Calculated properties

Task: estimate the PBE+U result for triclinic NiMn2SbO6 in P1, no. 1.
Answer: net moment 0.00 μB/atom